First-principles data

| compound | system | method | remark | quadrupole coupling C_Q of ⁷¹Ga [MHz] |
|---|---|---|---|---|
| low-density a-InGaZnO₄ (ρ = 5.53 g/cm³) | Ga atom (bonded to 4 O; 3.45 Å from the defect) at an O vacancy holding one H (charge +1; as H on metal; the missing O was bonded to 1 Ga and 2 Zn; nearest metals Ga at 1.7 Å, Zn at 1.8 Å, Zn at 2.4 Å, Zn at 3.3 Å and Zn at 3.4 Å) | HSE06 on r2SCAN geometries | such values missed their lab check; a learned potential made the glass | 20.0 |